DFT results

crystal & space group & method & remark & energy of mixing from K2Pb2S3 and Rb2Pb2S3 in the C2/m structure [meV/atom] \\
\hline
RbKPb2S3 (rubidium potassium lead sulfide) & Cm, monoclinic & PET-MAD-S 1.6+D3(BJ) (machine-learned potential) & doubtful: the cell and its end members may not have kept one structure & -0.120 \\